{"formula": "CaLa2TiO6", "sg": "P21/c, no. 14", "xc": "PBE", "calculated band-gap energy [eV]": 3.26}